Calculated properties

Calculations on the band of the bend of OH bonded to Si (mixed with the Si-O stretch of OH bonded to Si; one mode per cell) at the reacting site after the step O-MoCl3(OH)* + H2O → O-MoCl2(OH)2* + HCl (earlier: MoCl5 binds at O-H and loses Cl as HCl, then H2O replaces the grafted group's Cl with OH, releasing HCl) on Q³ α-cristobalite SiO₂(101) surface (4.9 SiOH nm⁻²) (1.6 nm² cell) with r2SCAN+rVV10 (remark: such values missed their lab check in r2SCAN+rVV10; the product may have lower forms) yield a harmonic vibrational wavenumber ν̃ of 1010 cm⁻¹.